## K₆MnSe₄ [P6₃mc, No. 186]
r2SCAN+rVV10 results
maximum local spin magnetic moment μ_spin within a sphere: 4.29 Bohr magnetons
average spin splitting in the highest 1 eV of occupied states: 0.002 eV
splitting between spin-up and spin-down bands averaged over the bottom 1 eV of empty states: 0.002 eV
energy of the lowest competing magnetic order relative to the lowest altermagnetic order: 0.1 meV per magnetic atom

## Bi2InRhO6 [P21/c]
HSE results
calculated band gap: 2.23 eV

## FeGe₃Ir₄La₂ [P4̄m2, No. 115]
r²SCAN results
electronic DOS at the Fermi energy: 0.52 per eV per atom

## VCr5Ir6 [Immm]
r²SCAN results
maximum local spin magnetic moment μ_spin within a sphere: 2.71 Bohr magnetons